Simulation summary

According to DFT-r2SCAN, the (10-10) surface of TaVC2 in R-3m (5.3 Å film) has a work function of 4.30 eV.

At the DFT-PBE level, HfZr3Si2N8 in Pm shows a density of 5.041 g/cm³, a mean distance to the nearest neighbour of 1.904 Å, a lattice constant a of 8.130 Å, a lattice constant b of 3.297 Å, a lattice constant c of 8.619 Å and a β of the conventional cell of 117.8 °.